Simulation summary

| Crystal | Symmetry | Method | Result |
|---|---|---|---|
| ErBa2Cl7 | P21/c | r2SCAN+rVV10 shifted to the HSE06 gap | refractive index at 589 nm (at 20° from a) 1.81; refractive index at 589 nm (along b) 1.83; refractive index at 589 nm (at 21° from c) 1.83 |
| NaFe3O5 | Pnnm | r2SCAN+U shifted to the HSE06 gap | refractive index at 589 nm (along a) 2.39; refractive index at 589 nm (along b) 2.24; refractive index at 589 nm (along c) 2.30 |
| MgN2H6Br2 | Pnma | r2SCAN+rVV10 shifted to the HSE06 gap | refractive index at 589 nm (along a) 1.71; refractive index at 589 nm (along b) 1.73; refractive index at 589 nm (along c) 1.71 |
| NpBa2Rb3Se6 | C2/m | r2SCAN+rVV10 shifted to the HSE06 gap | refractive index at 589 nm (at 13° from a) 2.11; refractive index at 589 nm (at 45° from c) 2.26; refractive index at 589 nm (at 32° from b) 2.32 |
| Tl3OsCl7 | Cm | r2SCAN+rVV10 shifted to the HSE06 gap | refractive index at 589 nm (nearly perpendicular to the bc plane) 2.17; refractive index at 589 nm (along b) 2.19; refractive index at 589 nm (at 8° from c) 2.70 |
| WSn3O6 | C2/c | r2SCAN+rVV10 shifted to the HSE06 gap | refractive index at 589 nm (at 35° from c) 2.45; refractive index at 589 nm (along b) 2.59; refractive index at 589 nm (at 13° from a) 2.61 |
| Ba6AsN2Br3 | C2/m | r2SCAN+rVV10 shifted to the HSE06 gap | refractive index at 589 nm (perpendicular to the ab plane) 2.49; refractive index at 589 nm (along b) 2.60; refractive index at 589 nm (along a) 2.61 |
| HoIrF7 | P21 | r2SCAN shifted to the HSE06 gap | refractive index at 589 nm (nearly perpendicular to the bc plane) 1.82; refractive index at 589 nm (along b) 1.85; refractive index at 589 nm (at 6° from c) 2.05 |
| In2CeTlBr6 | R3 | r2SCAN+U shifted to the HSE06 gap | refractive index at 589 nm (across c) 1.93; refractive index at 589 nm (along c) 1.89 |
| LiGeTaO5 | P21/c | r2SCAN shifted to the HSE06 gap | refractive index at 589 nm (perpendicular to the bc plane) 1.85; refractive index at 589 nm (along b) 1.89; refractive index at 589 nm (along c) 1.94 |
| UCe2LaO8 | Pmmm | r2SCAN+U shifted to the HSE06 gap | refractive index at 589 nm (along a) 2.37; refractive index at 589 nm (along b) 2.50; refractive index at 589 nm (along c) 2.53 |
| Np2MgRb2Se6 | C2/m | r2SCAN+rVV10 shifted to the HSE06 gap | refractive index at 589 nm (perpendicular to the ab plane) 2.21; refractive index at 589 nm (along b) 2.51; refractive index at 589 nm (along a) 2.51 |